Computed values

formula, symmetry, theory, remark, result
AuCu3-type YSn3, Pm-3m, DFT-r2SCAN, -, Y 4d orbital occupancy per atom 2.2; occupied Y 4d band centre relative to EF -2.97 eV; Sn 5s orbital occupancy per atom 1.5; occupied Sn 5s band centre relative to EF -7.18 eV; Sn 5p orbital occupancy per atom 2.5; occupied Sn 5p band centre relative to EF -3.32 eV
Mg₂UO₁₀P₂, C2/m, DFT-HSE06, -, calculated band gap Eg 3.84 eV
yttrium hafnium phosphide (Y₅HfP₆), C2/m, DFT-r2SCAN, -, single-crystal elastic constant C11 189 GPa; single-crystal elastic constant C12 47.2 GPa; single-crystal elastic constant C13 61.2 GPa; single-crystal elastic constant C22 190 GPa; single-crystal elastic constant C23 61.9 GPa; single-crystal elastic constant C33 175 GPa
ordered Ge₀.₅Si₀.₅, C2/m, DFT-r2SCAN, -, single-crystal elastic constant C46 0.6 GPa
MnPd5Al2, I4/mmm, DFT-r2SCAN, "metallic, and in good metals electrons carry most of the heat", bulk modulus divided by modulus of rigidity 2.71; vl 5.11 km/s; speed of sound (transverse waves) 2.54 km/s; mean sound speed 2.85 km/s; Debye temp. 348 K; minimum lattice thermal conductivity κ_min 0.95 W/(m K)
Dy2Co(SO4)2(TeO3)2, P-1, r2SCAN+U, -, bulk modulus divided by modulus of rigidity 1.65; vl 4.11 km/s; speed of sound (transverse waves) 2.38 km/s; mean sound speed 2.64 km/s; Debye temp. 330 K; minimum lattice thermal conductivity κ_min 0.87 W/(m K)
barium copper arsenide (BaCu₂As₄), Fddd, DFT-r2SCAN, -, real relative permittivity (n² − k²) at 633 nm 8.8; imaginary relative permittivity (2nk) at 633 nm 14
C₈H₁₂NNaO₁₀, P1̄, r2SCAN+rVV10, -, C 2p orbital occupancy per atom 2.5; occupied C 2p band center relative to the valence band maximum -4.57 eV; O 2p orbital occupancy per atom 4.8; occupied O 2p band center relative to the valence band maximum -3.04 eV; N 2p orbital occupancy per atom 1.8; occupied N 2p band center relative to the valence band maximum -7.57 eV